First-principles data

compound, symmetry, case, method, remark, result
InH(NH2) → InH + NH2 (gas phase), -, -, PBE0-D3(BJ)//ωB97X-D3(BJ), not checked against measurements, bond dissociation energy at 0 K 1.64 eV
"amorphous Si3N4 film surface with NH2 and NH site densities of 4.3 and 4.3 nm⁻², respectively", -, "inhibitor layer of benzaldehyde (bound by benzaldehyde + H* → C7H7O*), 1.16 nm² surface unit cell", ωB97M-V//r2SCAN+rVV10, r2SCAN+rVV10 missed its lab check on layers' densities and losses; one patch of a glass that a learned potential made; the slab has a lower form; this layer may not form, reaction energy per added molecule (from 0 to 0.9 per nm²) -1.10 eV; reaction energy per added molecule (from 0.9 to 1.7 per nm²) -1.04 eV; reaction energy per added molecule (from 1.7 to 2.6 per nm²) -0.96 eV; reaction energy per added molecule (from 2.6 to 3.4 per nm²) -1.07 eV; reaction energy per added molecule (from 3.4 to 4.3 per nm²) -0.97 eV; reaction energy per added molecule (from 4.3 to 5.2 per nm²) 0.30 eV
Ge substituting for one Si atom at a depth of 0.4 Å in Si-terminated ZrSi2(021), -, axes c < a < b, rev-vdW-DF2, this method missed its lab check on pure metals, "substitution energy (Ge taken from solid Ge, Si returned to solid Si) -0.34 eV; segregation energy (from the like site 5.3 Å deep, negative if this site is favored) -0.42 eV"
bare Si(001)-2×1, -, "band of the bend of SiH bonded to three Si (2 modes per cell) at the reacting site after the step NH3(g) → NH2* + H* (at the two atoms of one dimer (bare Si and bare Si)), 2.4 nm² supercell", DFT-PBEsol, "not checked against measurements; the product may have lower forms; rough, from few k-points", "infrared intensity (per cell, summed over both in-plane directions) 780 km/mol"
gaseous CoF2, -, name: cobalt difluoride, binary-encounter-Bethe (BEB) theory on Hartree-Fock orbitals with an ωB97M-V threshold, not checked against measurements; Hartree-Fock's electronic state may differ from DFT's, total electron-impact ionization cross section at 12 eV 0.0157 Å²; total electron-impact ionization cross section at 15 eV 0.114 Å²; total electron-impact ionization cross section at 20 eV 0.755 Å²; total electron-impact ionization cross section at 30 eV 2.19 Å²; total electron-impact ionization cross section at 50 eV 3.78 Å²; total electron-impact ionization cross section at 70 eV 4.50 Å²
amorphous InGaZnO4 (a-InGaZnO4), -, "O atom (bonded to 2 In and 1 Ga; 2.58 Å from the defect) at an O vacancy holding one H (charge +1; as H on metal; the missing O was bonded to 3 In and 1 Zn; nearest metals Zn at 1.9 Å, In at 2.0 Å, In at 2.4 Å, In at 2.4 Å and Ga at 3.5 Å)", DFT-r2SCAN, such values missed their lab check; a learned potential made the glass, quadrupole coupling C_Q of ¹⁷O 6.40 MHz; field-gradient asymmetry η 0.36
hydrogen interstitial (H_i) in amorphous Ga-Zn oxide with Ga:Zn = 1:5, -, "charge state -1, H bonded to two Zn atoms (1.62 and 1.76 Å), closest O 2.61 Å away from H", DFT-r2SCAN, a learned potential made the glass; this method's wavenumbers just missed their lab check, highest harmonic wavenumber of H 1732 cm-1; Bader charge of H -0.42 e
a-InGaZnO (In:Ga:Zn = 2:1:1), -, "In atom (bonded to 6 O; 3.57 Å from the defect) at interstitial H (charge -1; as H on metal; nearest metals Zn at 1.7 Å, Zn at 1.7 Å, In at 2.5 Å, Ga at 3.0 Å and Zn at 3.2 Å)", DFT-r2SCAN, "not checked against measurements; a learned potential made the glass; usually not the lowest form at this charge; without the cell's charged background, about 0.2 eV higher per unit of positive charge; with the core hole its sign may differ", initial-state In 1s binding-energy shift (relative to its element's mean in the defect-free film) -0.20 eV; initial-state In 1s binding-energy shift (relative to the same atom without the defect) -0.03 eV
CH3NH adsorbed on Si/Ti-terminated Ti5Si3(0001), -, -, r2SCAN+rVV10//rev-vdW-DF2, "the same calculation in rev-vdW-DF2 missed its lab check; run without spin, with rev-vdW-DF2's change with spin added; the program warned about an electronic state", "formation energy (against CH4(g), NH3(g) and H2(g)) -0.76 eV"
gas-phase reaction SiMe(NMe2)3 + H2O → SiMe(NMe2)2(OH) + HNMe2, -, -, transition-state theory on ωB97M(2)//PBE0-D3(BJ), not checked against measurements; the barrier from the reactants' complex may be much higher, log10 of the rate per molecule in s⁻¹ under 100 Pa of the co-reactant (200 °C) -8.9; log10 of the rate per molecule in s⁻¹ under 100 Pa of the co-reactant (300 °C) -7.0; log10 of the rate per molecule in s⁻¹ under 100 Pa of the co-reactant (400 °C) -5.7
alpha-quartz silica, "P3_221, No. 154", "K diffusing interstitially, path: the lowest for long-range travel along one line, charge +1", DFT-r2SCAN, not checked against measurements, migration barrier 0.06 eV
corundum (alumina), -, "vacancy on the Al sublattice (VAl), charge +2, spin 3/2, about C1 symmetry, nucleus: Al with 6 O at 1.82 to 2.00 Å, 3.49 Å from the atom with the most spin", DFT-HSE06, "a lower, rearranged state exists; the state is in doubt; the isotropic part lacks core polarization", isotropic ²⁷Al hyperfine coupling a -9.10 MHz; axial ²⁷Al hyperfine coupling b (A∥ = a + 2b) 0.45 MHz
clean W(110) surface versus an a-SiO2 surface with 4.1 OH groups per nm², -, "initial uptake of HfCl4 after the inhibitor 1-hexyne (100 Pa; a full layer wherever it stays), precursor supplied at 10 Pa", transition-state theory on rev-vdW-DF2//r2SCAN+rVV10 (no better than guessing on published processes), "this method missed its lab check on sticking probabilities; first steps on ideal surfaces, not a film's selectivity; one patch of a glass that a learned potential made; the limits are for a further step that takes 1 s or no time; the slab has a lower form; this approach missed its lab check on selectivity; uptake on W(110) is rough", lower limit of log10 of the uptake rate on W(110) over that on SiO2 (150 °C) -34.7; lower limit of log10 of the uptake rate on W(110) over that on SiO2 (250 °C) -31.1; lower limit of log10 of the uptake rate on W(110) over that on SiO2 (350 °C) -28.3; upper limit of log10 of the uptake rate on W(110) over that on SiO2 (150 °C) -28.4; upper limit of log10 of the uptake rate on W(110) over that on SiO2 (250 °C) -23.5; upper limit of log10 of the uptake rate on W(110) over that on SiO2 (350 °C) -19.7
a-InGaZnO (In:Ga:Zn = 2:1:3), -, "In atom (bonded to 5 O; 3.62 Å from the defect) at interstitial H (charge -1; as H on metal; nearest metals In at 1.8 Å, In at 2.5 Å, In at 2.9 Å, In at 3.2 Å and Zn at 3.3 Å)", LAK on r2SCAN geometries, "such values missed their lab check, which had only other elements; a learned potential made the glass; usually not the lowest form at this charge", quadrupole coupling C_Q of ¹¹⁵In -224 MHz
the gas-phase reaction TaEt5 → TaEt4 + Et, -, -, a collision-limit estimate on r2SCAN-D4//PBE0-D3(BJ), not checked against measurements, log10 of an upper bound on the high-pressure rate constant in s⁻¹ (200 °C) -0.7; log10 of an upper bound on the high-pressure rate constant in s⁻¹ (300 °C) 3.0; log10 of an upper bound on the high-pressure rate constant in s⁻¹ (400 °C) 5.6
the gas-phase dissociation SiMeBr3⁺ → SiBr3 + CH3⁺, -, -, ωB97M-V//ωB97X-D3(BJ), not checked against measurements, dissociation energy at 0 K 3.61 eV
Ir⁻ + PF3 dissociation channel of gaseous Ir(PF3)⁻, -, -, ωB97M-V//ωB97X-D3(BJ), "not checked against measurements; unsure, as CCSD(T) disagrees; includes a large, rough spin-orbit shift; a ground state's spin is unsure", dissociation energy at 0 K 1.95 eV
"Pt(MeCp)Me3 adsorbed on fluorinated β-Ga2O3(010), with 2.9 terminal F and 8.7 bridging F per nm²", -, "molecular adsorption, coverage 0.73 nm⁻²", RPBE-D3//r2SCAN+rVV10, "not checked against measurements; the surface is metastable, as it has a lower form; a bond of the surface opens", adsorption energy (negative if bound) -1.14 eV
adsorbate-free GaP(110), -, "reaction Ga(CH3)3(g) → Ga(CH3)2* + CH3* (dissociative adsorption; Ga(CH3)2 goes to the P atom and CH3 to the Ga atom) at two bonded surface atoms (bare Ga and bare P), 1.25 nm² surface cell", r2SCAN+rVV10, "its k-points omit Γ, so the gap may be too wide", "highest occupied level of the slab (before the step, relative to vacuum) -5.79 eV; lowest unoccupied level of the slab (before the step, relative to vacuum) -3.92 eV"
4H-silicon carbide, -, "vacancy on the C sublattice (VC), 4H polytype, charge -1, spin 1/2, on the quasi-cubic site of C, about Cs symmetry, nucleus: Si with 4 C at 1.88 to 1.90 Å, 3.11 Å from the atom with the most spin, mean of 2 alike", r2SCAN on HSE06 geometries, the isotropic part lacks core polarization, isotropic ²⁹Si hyperfine coupling a -28.1 MHz; axial ²⁹Si hyperfine coupling b (A∥ = a + 2b) -2.59 MHz
bond scission of adsorbed CC(O)O that gives CCO* and O* on copper (111), -, -, optB88-vdW//rev-vdW-DF2, not checked against measurements, reaction energy (each species adsorbed separately) -0.90 eV
the aqueous half-reaction [CeF(H2O)7]³⁺ + e⁻ ⇌ [CeF(H2O)7]²⁺, -, -, r2SCAN-D4/SMD//B3LYP-D4 with 12 explicit outer waters, "the method's mean absolute error on like measurements is 0.30 V; a structure keeps a stray imaginary mode; Ce's f orbital was held fixed, which can move it by several kJ/mol", standard reduction potential vs SHE 0.98 V
the (11-22)[1-100] symmetric tilt grain boundary in AlB2-type TiB2, -, -, LAK + Landauer transport, the same calculation in r2SCAN missed its lab check on pure metals' clean boundaries, specific resistance 4.05 fΩ m²; mean electron reflection probability 57.7 %; Landauer conductance per area 0.1425 ×10¹⁵ S/m²
amorphous HfO2 surface with OH at an areal density of 6.7 nm⁻², -, "C atom (bonded to 3 H and Al, and to Hf of the surface) of intact adsorbed AlMe3, surface concentration Γ = 0.84 nm⁻²", PBEsol ΔSCF on r2SCAN+rVV10 geometries, "its lab check passed, but had no case like this; one small patch, and a learned potential made the glass; a bond of the surface opens", "core-level C 1s binding energy (from the vacuum level of the adsorbate-free surface, calibrated to one measured line) 288.40 eV"